Computed values

We ran PBEsol on xifengite (Fe₅Si₃) (-3.6% biaxial strain in the (0001) plane, other dimensions held) and found that its average nearest-neighbour interatomic distance is 2.226 Å, its distance from silicon to the closest atom in its first coordination shell is 2.212 Å and its distance from silicon to the furthest atom in its first coordination sphere is 2.650 Å.
We ran PET-OMAD-S (machine-learned potential) on ordered Cd₀.₂Zn₀.₈Te (space group I4̄m2) and found that its atomic volume is 29.2 A^3/atom.